Computed values

r2SCAN+rVV10 run on YGe (I41/amd), (001) surface, 16.0 Å film finished: work function = 2.73 eV
GGA-PBEsol run on orthorhombic ZrCoSi (001) (Pnma), film thickness 17.6 Å finished: work function = 3.52 eV
GGA-PBEsol run on Ba2CoN2, (001) thin film, approximately 13 Å thick, indexed in the unit cell of the ordered structure finished: work function = 1.45 eV
GGA-PBEsol run on SrMoNiP2 (I-4m2), (100) surface, 7.8 Å film finished: work function = 3.97 eV
GGA-PBEsol run on Nb2CoSi2 (C2/m), (010) surface, 3.7 Å film finished: work function = 4.54 eV
TASK run on Nb4Mo (I4/m), (100) surface, 10.9 Å film finished: work function = 3.45 eV
r²SCAN run on PtS2, Fe-for-Pt substitution in a sheet, 25% Fe doping finished: work function = 5.94 eV
r²SCAN run on L21 ThAu2In (110), film thickness 10.0 Å finished: work function = 3.93 eV
rVV10 run on monoclinic PdZrMoSe6 (Cm), 2D form, number of layers: 1 (remark: doubtful) finished: work function = 5.54 eV
SG4 run on L10 PtHg (110), film thickness 4.2 Å finished: work function = 4.83 eV
HSEsol run on W4Ir5Zn (P4/mmm), (110) surface, 7.8 Å film finished: work function = 5.01 eV
GGA-PBEsol run on CoAg3Zn4 (P4/mmm), (110) surface, 6.0 Å film finished: work function = 4.48 eV
r²SCAN run on Sc3ZnAl2 (P4/mmm), (110) surface, 9.3 Å film (remark: doubtful: the cells may differ in a second way, such as a distortion that only some of them made, so their differences needn't come from the stated change) finished: work function = 3.72 eV
r²SCAN run on hexagonal Hf2ZnC (10-10) (P6_3/mmc), film thickness 14.0 Å finished: work function = 3.88 eV
GGA-PBEsol run on tetragonal InSn3 (100) (I4/mmm), film thickness 7.0 Å finished: work function = 4.00 eV
GGA-PBEsol run on monoclinic Sc2Co2Si (010) (C2/c), film thickness 10.0 Å finished: work function = 3.72 eV
HSE run on Ti3W4 (R-3m), (0001) surface, 6.3 Å film finished: work function = 4.37 eV
GGA-PBEsol run on tetragonal CaRuRhC2 (100) (I-4m2), film thickness 11.1 Å finished: work function = 4.84 eV
GGA-PBEsol run on CaFeCoC2 (I-4m2), (100) surface, 8.5 Å film finished: work function = 4.30 eV
GGA-PBEsol run on MgSnP, (10-11) film, about 8 Å thick (on the ordered crystal's own axes) finished: work function = 4.18 eV
GGA-PBEsol run on tetragonal RhCu2In (100) (I-4m2), film thickness 5.8 Å finished: work function = 4.56 eV
HSE run on cubic Sc2IrCo (110) (Fm-3m), film thickness 11.1 Å finished: work function = 4.00 eV
r2SCAN+SOC run on SrPd4Bi2 (P42/mnm), (001) surface, 10.9 Å film finished: work function = 3.82 eV
HSEsol run on tetragonal MgCu4P2 (001) (P4_2/mnm), film thickness 7.4 Å (remark: doubtful) finished: work function = 5.46 eV